Calculated properties

| Formula | Space group | Case | Method | Density of states within about 0.4 eV of the Fermi level [states/eV per atom] |
|---|---|---|---|---|
| LaScN2 | Cmmm, no. 65 | in the YScN2 lattice | GGA-PBEsol | 0.198 |